VCr2AlB4 (Pmmm), W substituting for V, 1 in 4
functional: r2SCAN
substitution energy: 1.56 eV

As4 Ga3 In4 P3 (Cm), substitutional Sn impurity at the In site (next to 3 As and 1 P), 1/12 substitution
functional: r2SCAN
remark: doubtful
substitution energy: 1.01 eV

C5 Y4 (Pbam), substitutional P impurity at the C site (site 1 of 3), 1/20 substitution
functional: vdW-DF2
remark: doubtful: it includes the strain energy of another functional's geometry
substitution energy: -1.33 eV

Ca2 O3 V1 (Immm), substitutional Cl impurity at the O site (site 1 of 2), 1/24 substitution
functional: r2SCAN+D3(BJ)-ATM
substitution energy: 5.09 eV

Ge1 Rh4 Ti1 Zn2 (P4/mmm), substitutional Pb impurity at the Ge site, 1/4 substitution
functional: SOGGA
remark: doubtful: it includes the strain energy of another functional's geometry
substitution energy: 2.04 eV

Cu2 Si1 Te4 (P-42m), substitutional Al impurity at the Cu site, 1/8 substitution
functional: PET-MAD-S 1.6 (machine-learned potential)
substitution energy: -1.37 eV

Mg2 O7 Zn5 (C2/m), substitutional Cd impurity at the Zn site (site 1 of 3), 1/15 substitution
functional: HSE06
remark: doubtful: it includes the strain energy of another functional's geometry
substitution energy: 1.32 eV

Ga7 Pt2 Sc1 (Fmmm), substitutional Si impurity at the Ga site (12-fold site), 1/21 substitution
functional: rev-vdW-DF2
remark: doubtful: it includes the strain energy of another functional's geometry
substitution energy: 0.56 eV

D022 NbAl3 (I4/mmm), Zn substituting for Nb, 1 in 9
functional: r2SCAN
substitution energy: 3.21 eV

Au2 Co1 Cu1 Sn4 (P2/m), substitutional Pt impurity at the Cu site, 1/4 substitution
functional: r2SCAN
substitution energy: -1.15 eV

Ag2 Sn1 (P-62m), substitutional Cd impurity at the Ag site (13-fold site), 1/18 substitution
functional: SevenNet-l3i5 (machine-learned potential)
substitution energy: 0.10 eV

modified spinel Zn2SiO4, substitutional S impurity at the O site (site 1 of 4), 1/16 substitution
functional: LDA
remark: doubtful: it includes the strain energy of another functional's geometry
substitution energy: 4.73 eV